Computed values

Ni3SrS4 [I-42m]
functional: GGA-PBEsol
volume: 17.8 Å³ per atom